Calculated properties

Q: What does LDA on r2SCAN+rVV10 geometries give for a vacuum-separated HfO2 (-101) slab containing 8 cation layers and constructed from the monoclinic structure (space group P21/c) (after replacement of 3 O with 3 NH per 35 Å² on each of the two surfaces) (remark: not checked against measurements; sensitive to the arrangement of H)?
A: The vacuum-level difference ΔE_vac between the two sides (absolute value) is 0.01 eV.